Simulation summary

Crystal & Functional & Remark & Reaction energy at infinite separation of the adsorbed species [eV] \\
\hline
decomposition of surface-bound MoOBr$_{3}$ to surface-bound MoBr$_{3}$ and oxygen adatom on Mo(321) & rev-vdW-DF2 & this method puts whole depositions too far uphill & 0.55 \\
CH$_{2}$N(a) → CH$_{2}$(a) + N(a) on the Al-terminated (100) face of RuAl & rev-vdW-DF2 & not checked against measurements & 0.17 \\
decomposition of surface-bound CH$_{3}$C(CH)OH to surface-bound CH$_{3}$C(CH)O and hydrogen adatom on Ru(10-15) & rev-vdW-DF2 & not checked against measurements & -0.67 \\
the reaction SiCl2I2* → SiCl2I* + I* on Si-terminated IrSi(011) (axes b < a < c) & r2SCAN+rVV10//rev-vdW-DF2 & not checked against measurements & -2.02 \\